Calculated properties

Q: What does harmonic transition-state theory on optB88-vdW//rev-vdW-DF2 give for the reaction AlCl3* → AlCl2* + Cl* on Mo(111) (remark: the same calculation in rev-vdW-DF2 missed its lab check on barriers; it probably has a faster way to split)?
A: The log₁₀ of the forward rate constant k_f (s⁻¹) at 200 °C is 9.2, the log₁₀ of the forward rate constant k_f (s⁻¹) at 300 °C is 9.8, the log₁₀ of the forward rate constant k_f (s⁻¹) at 400 °C is 10.2, the log10 of the reverse rate constant in s⁻¹ at 300 °C, per site at unit coverages is 7.5 and the log10 of the reactive sticking probability at 300 °C is 0.0.

Task: estimate the PBEsol + transition-state theory with r2SCAN vibrations result for ScSi (space group Cmcm) (stoichiometric crystal) (remark: the same calculation in r2SCAN missed its lab check on diffusion in compounds; a lower path may exist).
Answer: diffusion activation energy Q of Si along [010] for net transport, not tracer diffusion, at 300 °C 4.97 eV, log₁₀ of the b-axis Si diffusivity for net mass transport (not the tracer diffusivity) in cm²/s at 100 °C -66.0, log₁₀ of the b-axis Si diffusivity for net mass transport (not the tracer diffusivity) in cm²/s at 300 °C -42.5 and log₁₀ of the b-axis Si diffusivity for net mass transport (not the tracer diffusivity) in cm²/s at 400 °C -36.1

Task: estimate the binary-encounter-Bethe (BEB) theory on Hartree-Fock orbitals with an ωB97M-V threshold result for gaseous PCl2(SMe) (name: dichloro(methanethiolato)phosphine) (remark: not checked against measurements).
Answer: Maxwellian-averaged ionization rate coefficient at an electron temperature of 2 eV 4.6e-16 m³/s, Maxwellian-averaged ionization rate coefficient at an electron temperature of 3 eV 3.6e-15 m³/s, Maxwellian-averaged ionization rate coefficient at an electron temperature of 5 eV 2.3e-14 m³/s and Maxwellian-averaged ionization rate coefficient at an electron temperature of 10 eV 1.1e-13 m³/s

Q: What does PBE0-D3(BJ)//ωB97X-D3(BJ) give for the gas-phase dissociative ionization e⁻ + Ti(MeCp)Br3 → Ti(MeCp)Br2 + Br⁺ + 2 e⁻ (remark: not checked against measurements)?
A: The thermodynamic threshold energy at 0 K is 14.71 eV.